Crystal & Space group & Case & Theory & Remark & Result \\
\hline
Hg$_{2}$Cd$_{2}$STe$_{3}$ & P3m1 & - & SevenNet-0 (machine-learned potential) & without LO-TO splitting & maximum zone-center phonon frequency (no LO-TO splitting) 230 cm-1 \\
MoNbB & Cmcm & - & BLYP & - & density of states within about 0.2 eV of the Fermi energy 0.425 states/eV per atom \\
Ni$_{2}$PdGe$_{4}$ & R$\bar{3}$m & - & optB88-vdW & - & density of states within about 0.2 eV of the Fermi energy 0.355 states/eV per atom \\
Ca5Pb4Al & P4/mmm & - & r2SCAN+rVV10 & - & average volume per atom 28.4 Å^3/atom \\
CrCs$_{2}$ClBr$_{5}$ & I4mm & (001) in-plane biaxial strain of -2.4% & r2SCAN meta-GGA & - & net magnetization 0.23 μB per atom \\
FeNaCs$_{2}$Br$_{6}$ & Fm$\bar{3}$m & - & PET-OMat-S (machine-learned potential) & not the ground state & lowest optical-branch frequency at the BZ center (negative for an imaginary mode) 21.02 cm-1 \\
NiPtCo$_{4}$ & P$\bar{6}$m2 & - & r2SCAN meta-GGA & - & E$_{f}$ -0.01 eV atom⁻¹ \\
NiNb$_{2}$Sb & P2$_{1}$/m & with the lattice vectors of Nb$_{2}$NiAs & PET-OMat-S (machine-learned potential) & - & Hill shear modulus 48.78 GPa; Young's modulus E in the Hill approximation 137.5 GPa; ν$_{H}$ 0.409; longitudinal acoustic velocity (polycrystalline average) 5.712 km/s; S-wave velocity of the polycrystalline material 2.242 km/s; θ$_{D}$ from elastic constants 302.3 K \\
La2FeZnO6 & R-3 & - & DFT (PBEsol) & - & net magnetization 0.20 μB per atom \\
Al$_{3}$Rh$_{2}$W & P4/mmm & - & r2SCAN meta-GGA & - & E$_{f}$ -0.71 eV atom⁻¹ \\
Cu$_{8}$SiGe$_{3}$S$_{12}$ & P1 & - & r2SCAN meta-GGA & - & conduction-band effective mass 0.96 m_e \\
Ga$_{3}$In$_{3}$P$_{2}$As$_{4}$ & P3m1 & (11$\bar{2}$0) in-plane biaxial strain of +2.4% & PET-OMAD-S (machine-learned potential) & - & average volume per atom 25.4 Å^3/atom \\